orthorhombic VNb2TaO8(010) [No. 44] (10.2 Å thick film) was studied in GGA-PBEsol (remark: not the ground state), where its density of states within about 0.2 eV of the Fermi level equals 0.346 states/eV per atom, its spin polarisation near the Fermi level equals -9.36 % and its largest spin moment on one atom equals 1.715 μB.
Within GGA-PBEsol, CsCl-type RhGa(110) (4.2 Å thick film) is found to have a density of states within about 0.2 eV of the Fermi level of 0.699 states/eV per atom.
The (001) surface of Ti4Nb3 [I4/mmm] (11.1 Å film) was studied in GGA-PBEsol, where its density of states within about 0.2 eV of the Fermi level equals 1.600 states/eV per atom.
Within r²SCAN, a sheet of 2H-TaS2 [P63/mmc] (4 layers) (remark: doubtful: the average over energy may be far from the value at the Fermi level itself, and can even change the other way) is found to have a density of states within about 0.2 eV of the Fermi level of 0.757 states/eV per atom.
Within AM05, trigonal PdAuCuSn2(11-20) [No. 156] (6.6 Å thick film) (remark: doubtful) is found to have a density of states within about 0.2 eV of the Fermi level of 0.481 states/eV per atom.
Within rVV10, trigonal CrGa2S4 [No. 164] is found to have a density of states within about 0.2 eV of the Fermi level of 0.564 states/eV per atom, a spin polarisation near the Fermi level of 50.04 %, a largest spin moment on one atom of 3.194 μB, a magnetocrystalline anisotropy (positive for an easy axis) of 0.014 meV/atom, a magnetocrystalline anisotropy per volume (positive for an easy axis) of 0.107 MJ/m³ and an orbital moment of the most magnetic element of -0.020 μB.
Within rev-vdW-DF2, Sr4Ag [I4/m] is found to have a density of states within about 0.2 eV of the Fermi level of 1.242 states/eV per atom.
Within GGA-PBEsol, orthorhombic Ni2InSn2(100) [No. 59] (8.8 Å thick film) is found to have a density of states within about 0.2 eV of the Fermi level of 0.456 states/eV per atom.
Within vdW-DF-cx, the (110) surface of Heusler ScPd2Al [Fm-3m] (6.7 Å film) is found to have a density of states within about 0.2 eV of the Fermi level of 0.675 states/eV per atom.
Within LDA, the (101) surface of FeIn2Se4 [I-42m] (15.4 Å film) is found to have a density of states within about 0.2 eV of the Fermi level of 0.548 states/eV per atom, a spin polarisation near the Fermi level of -99.71 % and a largest spin moment on one atom of 3.374 μB.
Within r²SCAN-L, a sheet of HfSbSe4 [C2/m] (1 layer) is found to have a density of states within about 0.2 eV of the Fermi level of 0.359 states/eV per atom.
The (110) surface of CaLaIrCu [Amm2] (8.6 Å film) was studied in HSE, where its density of states within about 0.2 eV of the Fermi level equals 0.442 states/eV per atom.
Within HSE, hexagonal SrCu3Si2(10-10) [No. 194] (10.4 Å thick film) is found to have a density of states within about 0.2 eV of the Fermi level of 0.257 states/eV per atom.
Within LDA, a (010) film of CaAgGe2 (about 8 Å thick (on the ordered crystal's own axes), with Au for the outermost Ag) is found to have a density of states within about 0.2 eV of the Fermi level of 0.448 states/eV per atom.
A sheet of Mo2SeTe3 [Pm] (2 layers) was studied in r²SCAN+rVV10+SOC, where its density of states within about 0.2 eV of the Fermi level equals 0.225 states/eV per atom.
orthorhombic SrZn3(100) [No. 59] (10.7 Å thick film) was studied in HISS, where its density of states within about 0.2 eV of the Fermi level equals 0.406 states/eV per atom.
Within r²SCAN, tetragonal TaW6(100) [No. 139] (7.9 Å thick film) is found to have a density of states within about 0.2 eV of the Fermi level of 0.923 states/eV per atom.
tetragonal SrLa2Sn2(100) [No. 127] (9.0 Å thick film) was studied in GGA-PBEsol, where its density of states within about 0.2 eV of the Fermi level equals 1.096 states/eV per atom.
Within HSE, tetragonal CaTiIr2Ge(100) [No. 119] (6.0 Å thick film) is found to have a density of states within about 0.2 eV of the Fermi level of 0.335 states/eV per atom.
A (001) film of SrCa4Au2 (about 8 Å thick (on the ordered crystal's own axes), with Ba for the outermost Ca) was studied in MS-PBEl, where its density of states within about 0.2 eV of the Fermi level equals 0.807 states/eV per atom.
hexagonal IrRh3Cu3(0001) [No. 176] (6.5 Å thick film) was studied in vdW-DF3-opt2, where its density of states within about 0.2 eV of the Fermi level equals 1.237 states/eV per atom.
monoclinic CoAu3Cu2Sn6(100) [No. 12] (13.0 Å thick film) was studied in r²SCAN+rVV10, where its density of states within about 0.2 eV of the Fermi level equals 0.475 states/eV per atom.
A thin film exposing the (10-11) face of YSi2 (yttrium disilicide) (thickness of about 8 Å, with substitution of the outermost Si by Sn) was studied in HISS, where its density of states within about 0.2 eV of the Fermi level equals 0.373 states/eV per atom.
monoclinic Nb2WMo6 [No. 12] was studied in HSE03, where its density of states within about 0.2 eV of the Fermi level equals 0.432 states/eV per atom.
Within r²SCAN, CoPdNi5 [R3m] is found to have a density of states within about 0.2 eV of the Fermi level of 1.186 states/eV per atom, a spin polarisation near the Fermi level of -75.06 % and a largest spin moment on one atom of 1.997 μB.
Within PBEsol+D3(BJ), trigonal InAuSb2(11-20) [No. 156] (8.6 Å thick film) is found to have a density of states within about 0.2 eV of the Fermi level of 0.101 states/eV per atom.
Within r²SCAN, the (110) surface of AuSnBi [F-43m] (7.2 Å film) is found to have a density of states within about 0.2 eV of the Fermi level of 0.280 states/eV per atom.
Within r²SCAN, tetragonal MnCu3Al4 [No. 123] is found to have a density of states within about 0.2 eV of the Fermi level of 0.246 states/eV per atom, a spin polarisation near the Fermi level of -12.66 % and a largest spin moment on one atom of 3.039 μB.
Within LDA, Cd5SSe4 [Immm] is found to have a density of states within about 0.2 eV of the Fermi level of 0.345 states/eV per atom.
Within OFR2, a nanosheet of hexagonal TaTe2 (tantalum ditelluride) [No. 187] (1 monolayer) is found to have a density of states within about 0.2 eV of the Fermi level of 0.918 states/eV per atom.
A thin film exposing the (100) face of CaIrP (around 8 Å in thickness, indices relative to the ordered structure's axes, outermost Ca exchanged for La) was studied in MS0, where its density of states within about 0.2 eV of the Fermi level equals 0.512 states/eV per atom.
Within HSE, a thin film exposing the (10-10) face of Ca2MgIn6 (around 11 Å in thickness, indices relative to the ordered structure's axes, outermost In exchanged for Al) is found to have a density of states within about 0.2 eV of the Fermi level of 0.315 states/eV per atom.